Computed values

LiMgZrAu (F-43m) / DFT-r2SCAN / effective mass of electrons 0.45 m_0
ordered In0.6Al0.4P (I-4m2, no. 119), (001) biaxial strain, ε = +2% / DFT-r2SCAN / low-frequency dielectric constant 11.5
CdMg2N2 (C2/m, no. 12) / DFT-r2SCAN / E_f -0.44 eV atom⁻¹
CsRb4I5 (Immm) / DFT (LDA) / volume 46.8 A^3/atom
BiCsKRb (F-43m, no. 216) / DFT-r2SCAN / effective mass of electrons 0.12 m_0
Sc2Zr2FeRuCo2 (I4mm), +2.4% biaxial strain in the (001) plane, other dimensions held / DFT-r2SCAN / mean nearest-neighbour (NN) spacing 2.766 Å / minimum first-shell distance around Sc 2.797 Å / longest Sc–neighbour distance in the first coordination sphere 3.252 Å
Co4Pt (Immm), on the lattice of Co4Ni / PET-OMat-S (machine-learned potential) / lowest Γ-point phonon frequency excluding acoustic modes (imaginary reported as negative) 122.7 cm^-1
Mg2CdHgSSe3 (Amm2) / LAK / volume 27.7 A^3/atom